Formula	Case	Method	Remark	ΔE<sub>B</sub>(O 1s, initial state) with respect to the pristine-film O average [eV]	Defect-induced initial-state shift in the O 1s binding energy of the same atom [eV]
non-crystalline In-Zn oxide of metal composition In:Zn = 1:1	O atom (bonded to 2 In and 2 Zn; 3.30 Å from the defect) at an O vacancy (charge +2; the missing O was bonded to 2 In and 2 Zn; nearest metals In at 2.4 Å, In at 2.7 Å, Zn at 2.7 Å, Zn at 2.7 Å and Zn at 2.7 Å)	r2SCAN meta-GGA	not checked against measurements; a learned potential made the glass; without the cell's charged background, about 0.2 eV higher per unit of positive charge; with the core hole its sign may differ	0.31	-0.07
non-crystalline Ga-Zn oxide of metal composition Ga:Zn = 2:1	O atom (bonded to 1 Ga and 2 Zn; 2.75 Å from the defect) at interstitial H (charge +1; as a hydroxyl; nearest metals Ga at 2.3 Å, Zn at 2.6 Å, Zn at 2.6 Å, Ga at 3.1 Å and Zn at 3.1 Å)	r2SCAN meta-GGA	not checked against measurements; a learned potential made the glass; without the cell's charged background, about 0.2 eV higher per unit of positive charge; with the core hole its sign may differ	-0.51	0.22
amorphous In-Ga-Zn oxide (In:Ga:Zn = 2:1:2)	O atom (bonded to 1 In, 1 Ga and 1 Zn; to 2 In, 1 Ga and 1 Zn without the defect; 2.43 Å from the defect) at an O vacancy (charge 0; the missing O was bonded to 2 In and 1 Zn; nearest metals In at 1.9 Å, Zn at 2.3 Å, Zn at 2.6 Å, In at 2.7 Å and Zn at 3.2 Å)	r2SCAN meta-GGA	not checked against measurements; a learned potential made the glass; it may ionize in a larger cell; with the core hole its sign may differ	-0.15	-0.20
non-crystalline In-Ga oxide of metal composition In:Ga = 1:5	O atom (bonded to 1 In and 2 Ga; 2.58 Å from the defect) at an O vacancy holding one H (charge +1; as H on metal; the missing O was bonded to 1 In and 2 Ga; nearest metals Ga at 1.8 Å, In at 2.3 Å, Ga at 3.0 Å, Ga at 3.6 Å and Ga at 3.7 Å)	r2SCAN meta-GGA	not checked against measurements; a learned potential made the glass; includes a lasting rearrangement of the glass; without the cell's charged background, about 0.2 eV higher per unit of positive charge; with the core hole its sign may differ	-0.68	-0.59